Computed values

r2SCAN predicts that CaSm₃N in #221 has a volume of 26.9 Å³ per atom.
r2SCAN gives Mg3Au2Hg in P4/mmm a volume of 18.5 Å³ per atom.
PBE gives GdMg₃Rh₃ in #161 a volume of 18.4 Å³ per atom.
PBE predicts that K3VSe4 in R3c has a volume of 32.4 Å³ per atom.